Compound, System, Method, H-F distance (bond that the reaction forms) [Å], H-F Mayer bond order (bond that the reaction forms)
reactant complex (RC) of the protolysis InF3(g) + CH3CH2OH(g) → In(CH3CH2O)F2(g) + HF(g), singlet, ωB97X-D3(BJ), 2.72, 0.00